First-principles data

With SevenNet-0 (machine-learned potential), we obtain for Zr$_3$Al$_2$O [P4$_1$32, #213] a formation energy of -1.17 eV/atom. Calculations on CuInSn [F-43m, #216] with LDA (remark: doubtful: it includes the strain energy of another functional's geometry) yield a formation energy of -0.03 eV/atom. With rev-vdW-DF2, we obtain for Cs$_2$AgPbBr$_3$Cl$_3$ [Fmm2, #42] (remark: doubtful: it includes the strain energy of another functional's geometry) a formation energy of -1.40 eV/atom. With PBEsol, we obtain for Cs$_2$TaBr$_4$I$_2$ [I4/mmm, #139] a formation energy of -1.37 eV/atom. Calculations on La$_4$Pt$_4$MgIn [P4/m, #83] with HSE06 (remark: doubtful: it includes the strain energy of another functional's geometry) yield a formation energy of -1.13 eV/atom. With r2SCAN, we obtain for Zr$_3$N [P-31c, #163] a formation energy of -1.04 eV/atom. Calculations on Hf$_3$Mn$_2$Ir [P4/mmm, #123] with r2SCAN+rVV10 yield a formation energy of -0.41 eV/atom. Calculations on Ir4Ag2Rh [Cmcm] with r2SCAN+SOC (remark: doubtful: it includes the strain energy of another functional's geometry) yield a formation energy of 0.25 eV/atom. Calculations on InAl$_4$AsSb$_4$ [R3m, #160] with MS1 (remark: doubtful: it includes the strain energy of another functional's geometry) yield a formation energy of -0.24 eV/atom. Calculations on BaSrMgH$_6$ [P3m1, #156] with LDA yield a formation energy of -0.59 eV/atom. With rev-vdW-DF2, we obtain for an ultrathin sheet of S4VW [Pmma, #51] (1 layer thick) a formation energy of -0.92 eV/atom. Calculations on Hf$_4$NbN$_5$ [I4/m, #87] with HSE06 (remark: doubtful: it includes the strain energy of another functional's geometry) yield a formation energy of -1.65 eV/atom. With PET-OMat-S (machine-learned potential), we obtain for Ti4AuC2As [P-6m2] a formation energy of -0.81 eV/atom. Calculations on Pd$_6$In$_2$SnSb [Pmm2, #25] with r2SCAN yield a formation energy of -0.43 eV/atom. Calculations on BaSrIrGa [R3m] with MS1 (remark: doubtful: it includes the strain energy of another functional's geometry) yield a formation energy of -0.39 eV/atom. With rVV10, we obtain for Te4As3PS2 [Cm] a formation energy of -0.04 eV/atom.